Computed values

formula, case, theory, remark, defect-induced band shift in cation layer 7 with respect to the Fermi level [eV], defect-induced band shift in cation layer 8 with respect to the Fermi level [eV]
zero-bias junction of w-Al0.67Sc0.33N(0001) with Ta-terminated TaN(111) on both sides, "8 cation planes thick, ordered alloy with zigzag chains of the rarer cation, rock-salt TaN strained to fit the film, abrupt single-domain model, polarized from bottom to top, with one N moved from the film's outermost layer into the electrode at the top interface, one per 55 Å², neutral cell, planes counted from the interface that the polarization points away from", r2SCAN+rVV10, not checked against measurements; the electrode is strained by up to 5.4%; an electrode reconstructed; the defect may be spread over several sites, 0.10, -0.08
zero-bias junction of w-Al0.67Sc0.33N(0001) with Rh-terminated RhAl(001) on both sides, "8 cation planes thick, ordered alloy with zigzag chains of the rarer cation, CsCl-type RhAl strained to fit the film, abrupt single-domain model, polarized from bottom to top, with one N moved from the film's outermost layer into the electrode at the top interface, one per 83 Å², neutral cell, planes counted from the interface that the polarization points away from", r2SCAN+rVV10, not checked against measurements; the electrode is strained by up to 5.3%, 0.11, 0.20